Calculated properties

| crystal | case | theory | remark | net Bader charge of the chlorine atom in the ground state [e] | final-state Bader charge of Cl, including the core-hole charge [e] | Bader electron gain ΔN of the adsorbate in response to core ionization (overestimates the transferred charge) | difference between the highest and lowest initial-state Cl 2p3/2 shifts of like atoms [eV] |
|---|---|---|---|---|---|---|---|
| amorphous SiO2 with 4.1 Si-CH3 groups/nm² | Cl atom (bonded to Al; one of 3 alike) of intact adsorbed AlCl3, θ = 0.69 nm⁻² | r2SCAN on r2SCAN+rVV10 geometries | one small patch, and a learned potential made the glass | -0.81 | 0.03 | 0.07 | 0.05 |